Calculated properties

r2SCAN predicts that interstitial H near the interface of Al2O3 on As-terminated In0.5Ga0.5As(001) (1.6 Å into the In0.5Ga0.5As from interface 2, the lower As-terminated (001) face of In0.5Ga0.5As against Al2O3, bonded to 1 As at charge +1, bonded to 1 As at charge -1) (remark: one site in one model; shallow levels aren't counted) has a charge state with the lowest formation energy at every Fermi level in the In<sub>0.5</sub>Ga<sub>0.5</sub>As gap of 1 e.